Computed values

| formula | system | theory | remark | result |
|---|---|---|---|---|
| CH₃CNCH₃ on the mixed aluminum/scandium-terminated Al₃Sc (111) surface | - | optB88-vdW//rev-vdW-DF2 | the same calculation in rev-vdW-DF2 missed its lab check | formation energy taking CH₄(g), NH₃(g) and H₂(g) as reference states 1.97 eV |
| amorphous indium zinc oxide with an atomic In:Zn ratio of 5:1 | In atom (neighbours O at 2.01, 2.11, 2.12, 2.14 and 2.21 Å; nearest metal In at 3.15 Å; 5.15 Å from the defect) at an O vacancy (charge +1; the missing O was bonded to 1 In and 2 Zn; nearest metals Zn at 1.8 Å, In at 2.0 Å, Zn at 2.3 Å, In at 3.1 Å and In at 3.6 Å) | r²SCAN | a learned potential made the glass; it may ionize in a larger cell; this form is never the stable one in HSE06 | spin-up minus spin-down s-electron count in the atomic PAW sphere 0.002 electrons; spin-up minus spin-down p occupancy of the atom's PAW sphere 0.002 electrons; net spin of d character in the atom's projector augmented-wave sphere 0.001 electrons |
| Si(100)-(2×1) with every dimer capped by one OH and one H, the OH groups aligned on one side of the row | B atom (bonded to 3 H, and to O of the surface) of intact adsorbed BH3, θ = 0.85 nm⁻² | PBEsol ΔSCF on r2SCAN+rVV10 geometries | its lab check passed, but had no case like this | B 1s core-electron binding energy (CEBE) from the adsorbate-free substrate's vacuum level on a scale anchored to one measured line 193.63 eV |
| Si₄O₅N₂ (amorphous) | one HCl molecule, at one supercell's bottleneck, ringed by 7 Si, 1 N and 6 O atoms and centred 2.02 Å from the nearest atom of the empty host, with a closest H–O contact of 2.05 Å | r2SCAN on r2SCAN+rVV10 geometries | not checked against measurements; a learned potential made the glass; for the intact gas, which may also react with the glass | overall permeation barrier along the optimal minimum-energy path (MEP) through the glass, referenced to the isolated gas species 3.16 eV; diffusion activation energy E_D (maximum along the most favourable pathway through the glass, measured from the most stable site) 3.35 eV |
| (0001)-oriented α-Al₂O₃ with a hydroxylated surface (15.3 bridging OH sites/nm²) | band of the Mo-O stretch of O bonded to Al and Mo (mixed with the bend of OH bonded to two Al; one mode per cell) at the reacting site after the step O-H* + MoCl5 → O-MoCl4* + HCl, simulation cell of 1.4 nm² | GGA-PBEsol | the product may have lower forms | mean length of the bonds involved in the stretch 1.711 Å |
| pristine NiAl(110) | Cl atom (bonded to Al and 2 Ni of the surface) of reacted PCl3 (split into P (on Al and Ni) and 3 × Cl (on Al and Ni)), θ = 1.08 nm⁻² | r2SCAN on r2SCAN+rVV10 geometries | other products may be lower | ground-state Bader charge of Cl -0.68 e; Bader charge on Cl in the core-hole state, including the charge of the hole -0.12 e; change in adsorbate Bader electron population from the ground state to the core-hole state (overestimates electron transfer) 0.54 |
| phosphorus-doped oxide (PSG) with 1 P per 8 Si (Si₃₂P₄O₇₄ cell) | reaction Si-O + H2 → Si-H + H-O of one molecule with one Si-O bond, one site chosen for a low-lying TS, d(Si–O) = 1.63 Å, ∠Si–O–Si = 132°, 4 O on the attacked Si, 2 Si on the leaving O | transition-state theory on r2SCAN+rVV10 | not checked against measurements; the glass is a bond-switching model; may be several orders of magnitude too high; no tunnelling or back reaction | decadic logarithm of the rate coefficient in s⁻¹ for a molecule in the site neighbouring the bond at 25 °C -27.1; log₁₀ of the pseudo-first-order rate constant per bond in s⁻¹, in equilibrium with gas at 1 bar and 25 °C -29.8 |
| pristine Cu(111) | Mo atom (in ClMoO2; bonded to 2 O and Cl, and to Cu of the surface) of the adsorbed product of the step MoO2Cl2 → MoO2Cl* + Cl*, θ = 1.14 nm⁻² | RPBE ΔSCF on r2SCAN+rVV10 geometries | not checked against measurements; the product may have lower forms; less sure for a transition metal in a compound | ΔBE(Mo 3d5/2) vs. Mo bonded to 2 O and 2 Cl in MoO₂Cl₂(g) after adding Φ of the adsorbate-free surface -5.16 eV |